{"compound": "amorphous gallium-zinc oxide (5:1 Ga:Zn)", "system": "O vacancy holding one H (charge 0; as H on metal; the missing O was bonded to 3 Ga; nearest metals Ga at 2.0 Å, Ga at 2.0 Å, Ga at 2.1 Å, Ga at 3.2 Å and Ga at 3.4 Å)", "method": "HSE06 hybrid DFT", "remark": "not checked against measurements; a learned potential made the glass; it may ionize in a larger cell", "energy measured from the midpoint of the two neighbouring charge states' energies (never thermodynamically stable if positive) [eV]": 0.83}
{"compound": "amorphous phase of In-Ga-Zn-O with 4:1:1 cation stoichiometry", "system": "O vacancy with one H 3.5 Å away (charge 0; as H on metal; the missing O was bonded to 2 In, 1 Ga and 1 Zn; the metals nearest to the vacant site are Zn at 1.9 Å, In at 1.9 Å, Zn at 2.7 Å, In at 2.7 Å and In at 3.5 Å)", "method": "HSE06 hybrid DFT", "remark": "not checked against measurements; a learned potential made the glass; it may ionize in a larger cell", "energy measured from the midpoint of the two neighbouring charge states' energies (never thermodynamically stable if positive) [eV]": 0.94}